First-principles data

| crystal | space group | functional | remark | relative energy E_rel (reference: I-4 ordering) [meV/atom] |
|---|---|---|---|---|
| BaSrTiSnO6 | P4/nmm, tetragonal | DFT-PBE | doubtful: the cells may differ in a second way, such as a distortion that only some of them made, so their differences needn't come from the stated change | -4.996 |